Computed values

With r2SCAN, against HSE06's band edges, we obtain for arsenic replacing selenium in RbLaSe2 (space group R-3m, #166) an acceptor transition level relative to the valence band maximum of 1.48 eV and a deepest defect transition level, from the nearer of the VBM and CBM of 1.48 eV.
Calculations on Sb on Te's site in Li3MgAlTe4 (space group Pnma) with r2SCAN, against HSE06's band edges yield an acceptor transition level relative to the valence band maximum of 0.95 eV and a deepest defect transition level, from the nearer of the VBM and CBM of 0.95 eV.
Calculations on P on S's site in InGaS3 (space group Cmc21) with r2SCAN+rVV10, against HSE06's band edges (remark: relaxed again to a b axis 8% shorter than its try's) yield an acceptor transition level relative to the valence band maximum of 1.14 eV and a deepest defect transition level, from the nearer of the VBM and CBM of 1.14 eV.
With r2SCAN+rVV10, against HSE06's band edges, we obtain for antimony replacing tellurium in MgZn3Te4 (space group Pnma, #62) an acceptor transition level relative to the valence band maximum of 0.73 eV and a deepest defect transition level, from the nearer of the VBM and CBM of 0.73 eV.